formula  symmetry  system  theory  remark  isotropic ⁶⁹Ga hyperfine coupling a [MHz]  axial ⁶⁹Ga hyperfine coupling b (A∥ = a + 2b) [MHz]
wurtzite GaN  P63mc  Fe on Ga's site next to Li on Ga's site, charge 0, spin 5/2, about C1 symmetry, nucleus: Ga with 4 N at 1.93 to 1.95 Å, 4.51 Å from the atom with the most spin  DD-PBE0 on HSE06 geometries  the ground state is unsure; may be spin-contaminated; the isotropic part lacks core polarization  -20.1  0.34
beta-Ga₂O₃  -  tin-lithium pair (Sn_Ga–Li_Ga), charge +1, spin 1, on the Ga site with 4 O at a mean 1.84 Å and the Ga site with 6 O at a mean 2.00 Å, about Cs symmetry, nucleus: Ga with 4 O at 1.81 to 1.89 Å, 1.89 Å from the atom with the most spin, mean of 2 alike  hybrid DFT (HSE06)  the isotropic part lacks core polarization  -40.4  0.62